Calculated properties

Within PBEsol, Sb/Ir(100), single adatom at a close-packed step (remark: the same calculation in r2SCAN+rVV10 missed its lab check on barriers) is found to have a terrace hopping barrier, upper terrace of 1.082 eV, a diffusion barrier for hopping along the lower step edge of 0.636 eV, a step-down diffusion barrier via the hopping mechanism, relative to the upper-edge site of 1.340 eV and a Schwoebel barrier for hopping over the step edge (descent saddle less terrace saddle) of 0.234 eV.
Within TASK on r2SCAN geometries, oxygen-doped GaAlAs$_2$ (P-4m2) with [O_As] = 1.4×10²¹ cm⁻³ (6.25% of that sublattice) (ordered alloy, periodic array of neutral dopants, at the undoped r2SCAN lattice, site symmetry mm2, no spin-orbit coupling) (remark: not checked against measurements; another form is close in energy, and other methods may prefer it) is found to have a ΔE$_V$ on doping (host-core aligned) of -0.157 eV, a Bloch character retained by the valence band edge of 79 %, an O contribution to the valence band maximum of 1.6 % and a minority-spin VBM minus majority-spin VBM of 0.035 eV.
Within PBEsol on HSE06 geometries, the (C$_{\mathrm{P}}$–Cd$_{\mathrm{In}}$) defect complex in zincblende indium phosphide in F$\bar{4}$3m (charge -1, spin 1/2, about C3v symmetry, nucleus: In with 4 P at 2.55 to 2.57 Å, 6.57 Å from the atom with the most spin, mean of 3 alike) (remark: the isotropic part lacks core polarization) is found to have an isotropic part of the ¹¹⁵In hyperfine interaction of 7.67 MHz and an anisotropic ¹¹⁵In hyperfine interaction constant b (A∥ = a + 2b) of 4.25 MHz.
Within HSE06, In_Si point defect close to the interface of amorphous SiO$_2$ on amorphous InGaZnO$_4$ (0.9 Å into the amorphous SiO2 from interface 2, at a site bonded to 4 O, Fermi level at the VBM of amorphous InGaZnO4, against tetragonal In and Si) (remark: one site in one model; includes a wider rearrangement of the stack; not converged with the cell's size; a hybrid's energy for a metal is a doubtful reference; not checked against measurements) is found to have a ΔH$_f$ (q = +1) of 5.84 eV.
Within HSE06, hydrogen interstitial defect in amorphous In-Al-Zn oxide of metal composition In:Al:Zn = 3:1:2 (remark: a learned potential made the glass; the activation energy is too high, to judge by measurements on In-Ga-Zn oxides) is found to have a σ$_{Em}$,LR over samples, from the deepest site, q = +1 of 0.16 eV.
a single Al adatom on Au(111) under 3% of biaxial compression was studied in transition-state theory on RPBE with r2SCAN+rVV10's prefactor (remark: not checked against measurements; only a scale, as the barrier is under 3 kT), where its k$_{hop}$ per path along the easiest direction (T = 25 °C) equals 3.1e+11 s⁻¹, its k$_{hop}$ per path along the easiest direction (T = 100 °C) equals 5.1e+11 s⁻¹, its k$_{hop}$ per path along the easiest direction (T = 250 °C) equals 8.9e+11 s⁻¹ and its k$_{hop}$ per path along the easiest direction (T = 400 °C) equals 1.2e+12 s⁻¹.
gaseous N2H (name: diazenyl radical) was studied in binary-encounter-Bethe (BEB) theory on G0W0 levels//ωB97X-D3(BJ) (remark: not checked against measurements), where its total electron-impact ionization cross section at 70 eV equals 3.63 Å², its total electron-impact ionization cross section at 100 eV equals 3.68 Å², its total electron-impact ionization cross section at 200 eV equals 3.09 Å², its total electron-impact ionization cross section at 500 eV equals 1.89 Å² and its total electron-impact ionization cross section at 1000 eV equals 1.17 Å².
α-MoO$_3$(010) (initially bare) at a coverage of 7.0 HF/nm² (surface area of 1.29 nm² per cell) was studied in r2SCAN+rVV10 (remark: a rebuilt layer, which a real surface needn't reach; from a provisional projection; the slab may be too thin), where its mean ICOHP per F–Mo bond, added F with 1 Mo neighbours equals -5.48 eV and its mean ICOBI per F–Mo bond, added F with 1 Mo neighbors equals 0.69.